Within DFT (r2SCAN), kesterite Cu2S4SnZn is found to have a hole polaron effective mass of 0.79 m_0. Se5Sr6Te (C2/m) was studied in r2SCAN+rVV10 and r2SCAN, where its hole polaron effective mass equals 1.2 m_0. HfS5Y2 (Pnma) was studied in DFT (r2SCAN), where its hole polaron effective mass equals 0.79 m_0. Within DFT (r2SCAN), half-Heusler ZrNiGe (F-43m) is found to have a hole polaron effective mass of 0.86 m_0. Within DFT (r2SCAN), CaFe2O4-type BaHo2O4 is found to have a hole polaron effective mass of 11 m_0. La2N2Te (C2/c) was studied in DFT (r2SCAN), where its hole polaron effective mass equals 0.96 m_0. Within r2SCAN+rVV10 and r2SCAN, Ag2MgSnTe4 (I-4) is found to have a hole polaron effective mass of 0.39 m_0. Ba5P4 (Pnma) was studied in r2SCAN+rVV10 and r2SCAN, where its hole polaron effective mass equals 1.2 m_0. Within DFT (r2SCAN), jervisite (NaO6ScSi2) is found to have a hole polaron effective mass of 8.1 m_0. AuGaTi (F-43m) was studied in DFT (r2SCAN), where its hole polaron effective mass equals 1.7 m_0. O2ScSeY (P2_1/m) was studied in DFT (r2SCAN), where its hole polaron effective mass equals 1.8 m_0. P3SbSn2Zn2 (C2) was studied in r2SCAN+rVV10 and r2SCAN, where its hole polaron effective mass equals 0.25 m_0. Within DFT (r2SCAN), InVO4 (Cmcm) is found to have a hole polaron effective mass of 3.3 m_0. Within DFT (r2SCAN), cation-ordered wurtzite N4WZn3 is found to have a hole polaron effective mass of 2.0 m_0. Within DFT (r2SCAN), Li2S4SnZn (Pc) is found to have a hole polaron effective mass of 1.8 m_0. UH12C8O6 (P-1) was studied in r2SCAN+rVV10 and r2SCAN, where its hole polaron effective mass equals 4.6 m_0. Within r2SCAN+rVV10 and r2SCAN, Cd2Mg2SeTe3 (C2) is found to have a hole polaron effective mass of 0.71 m_0. Within r2SCAN+rVV10 and r2SCAN, CdMgTe4Zn2 (I-42m) is found to have a hole polaron effective mass of 0.60 m_0. Ca4P6N12S (I-43m) was studied in DFT (r2SCAN), where its hole polaron effective mass equals 8.5 m_0. NbO8ScSi2 (I-4m2) was studied in DFT (r2SCAN), where its hole polaron effective mass equals 6.9 m_0. AlP3Sr3 (Cmce) was studied in r2SCAN+rVV10 and r2SCAN, where its hole polaron effective mass equals 1.6 m_0. Within DFT (r2SCAN), InAl2P3 (Cc) is found to have a hole polaron effective mass of 0.64 m_0. Bi3O7Sb (P-1) was studied in DFT (r2SCAN), where its hole polaron effective mass equals 9.7 m_0. CdS2Zn (Pmn2_1) was studied in DFT (r2SCAN), where its hole polaron effective mass equals 0.99 m_0.